Simulation summary

MgCl2/ZrSe3 van der Waals heterostructure
functional: r2SCAN+rVV10
interlayer binding energy per unit area: 11.3 meV/Å²
interlayer separation: 3.52 angstrom
interface dipole barrier: -0.0622 eV

CH/Bi2Te3 van der Waals heterostructure
functional: r2SCAN+rVV10
interlayer binding energy per unit area: 12.6 meV/Å²
interlayer separation: 2.94 angstrom
interface dipole barrier: -0.0934 eV

arsenene/Sb2Te3 van der Waals heterostructure
functional: r2SCAN+rVV10
interlayer binding energy per unit area: 14.5 meV/Å²
interlayer separation: 3.48 angstrom
interface dipole barrier: 0.0643 eV

WSSe on In2Se3-tet
functional: r2SCAN+rVV10
interlayer binding energy per unit area: 14.7 meV/Å²
interlayer separation: 3.53 angstrom
interface dipole barrier: -0.0270 eV

PtSeS/MoxW1−xTe2 (x = 0.75) van der Waals heterostructure
functional: r2SCAN+rVV10
interlayer binding energy per unit area: 16.1 meV/Å²
interlayer separation: 3.58 angstrom
interface dipole barrier: 0.215 eV

Ca(OH)2/PtSSe van der Waals heterostructure
functional: r2SCAN+rVV10
interlayer binding energy per unit area: 12.6 meV/Å²
interlayer separation: 2.41 angstrom
interface dipole barrier: -0.222 eV

ZrSSe on PtTeSe
functional: r2SCAN+rVV10
interlayer binding energy per unit area: 14.5 meV/Å²
interlayer separation: 3.37 angstrom
interface dipole barrier: 0.0422 eV

HfSeS on ZrSe2
functional: r2SCAN+rVV10
interlayer binding energy per unit area: 13.6 meV/Å²
interlayer separation: 3.37 angstrom
interface dipole barrier: -0.0309 eV